DFT results

CdSe [#216], under uniaxial tension along [110], all other stress components relaxed | r²SCAN | stiffness of the softest long-wavelength acoustic wave (at 17.5% tensile strain): 1.4 GPa
TaAl3 [#139], D022 structure, [100] tensile loading, all other stress components relaxed to zero | r²SCAN | stiffness of the softest long-wavelength acoustic wave (at 10% tensile strain): 47.1 GPa | stiffness of the softest long-wavelength acoustic wave (at 12.5% tensile strain): 27.3 GPa
PtAl2 [#225], fluorite-type, strain applied normal to the (110) planes, in-plane lattice constrained | r²SCAN | stiffness of the softest long-wavelength acoustic wave (at 12% tensile strain): 20.0 GPa | stiffness of the softest long-wavelength acoustic wave (at 15% tensile strain): 14.2 GPa
Al3Sc [#221], L1_2 structure, equibiaxial tension in the (111) plane with equal in-plane strains, free along the normal | r²SCAN | stiffness of the softest long-wavelength acoustic wave (at 8% biaxial strain): 34.8 GPa | stiffness of the softest long-wavelength acoustic wave (at 10% biaxial strain): 21.1 GPa
ZrC [#225], under (111)[11-2] shear, all other stress components relaxed | r²SCAN (remark: past the first instability in r2SCAN) | stiffness of the softest long-wavelength acoustic wave (at 17.5% shear strain): 87.1 GPa | stiffness of the softest long-wavelength acoustic wave (at 21% shear strain): 66.5 GPa | stiffness of the softest long-wavelength acoustic wave (at 24.5% shear strain): 45.8 GPa | stiffness of the softest long-wavelength acoustic wave (at 38.5% shear strain): -23.2 GPa
RuSi [#221], compressive loading in the [110] direction, uniaxial stress state | r²SCAN (remark: run without spin, though a magnetic state lies lower at the highest stress) | stiffness of the softest long-wavelength acoustic wave (at 8% compressive strain): 80.8 GPa
AlAs [#216], under uniaxial tension along [211], all other stress components relaxed | r²SCAN | stiffness of the softest long-wavelength acoustic wave (at 17.5% tensile strain): 11.6 GPa
Rh [#225], under uniaxial tension along [211], all other stress components relaxed | r²SCAN (remark: run without spin, though a magnetic state lies lower at the highest stress; past the first instability in r2SCAN) | stiffness of the softest long-wavelength acoustic wave (at 10% tensile strain): 27.8 GPa | stiffness of the softest long-wavelength acoustic wave (at 12.5% tensile strain): 1.9 GPa
SrF2 [#225], CaF2 prototype, tensile axis ∥ [110], all other σ_ij = 0 | r²SCAN (remark: past the first instability in r2SCAN) | stiffness of the softest long-wavelength acoustic wave (at 15% tensile strain): 7.2 GPa | stiffness of the softest long-wavelength acoustic wave (at 17.5% tensile strain): 0.2 GPa | stiffness of the softest long-wavelength acoustic wave (at 20% tensile strain): -6.7 GPa
BN [#194], layered hexagonal polymorph, sheared along [-12-10] on (10-10) planes, other stresses relaxed | r2SCAN+rVV10 (remark: past the first instability in r2SCAN+rVV10) | stiffness of the softest long-wavelength acoustic wave (at 3.5% shear strain): -7.2 GPa | stiffness of the softest long-wavelength acoustic wave (at 7% shear strain): -20.2 GPa | stiffness of the softest long-wavelength acoustic wave (at 14% shear strain): -44.9 GPa | stiffness of the softest long-wavelength acoustic wave (at 21% shear strain): -65.3 GPa | stiffness of the softest long-wavelength acoustic wave (at 35% shear strain): -81.6 GPa